Calculated properties

rSCAN run on ordered Mo0.5W0.5Pt2Si3 (space group Pm), (001)-plane biaxial strain: -3%, cell clamped out of plane finished: density of states within about 0.4 eV of the Fermi energy = 0.193 states/eV per atom
HISS run on InAg2SnBi (space group C2/m) finished: density of states within about 0.2 eV of the Fermi energy = 0.339 states/eV per atom